Q: What does r²SCAN+D3(BJ)+SOC give for the (11-20) facet of TiTa<sub>2</sub>WN<sub>4</sub> (P3m1) (4.3 Å thin film)?
A: The E<sub>vac</sub> − E<sub>F</sub> is 4.20 eV.

Q: What does r²SCAN give for the (10-10) facet of Hf<sub>6</sub>Si<sub>2</sub>P (P-62m) (6.2 Å thin film)?
A: The E<sub>vac</sub> − E<sub>F</sub> is 3.99 eV.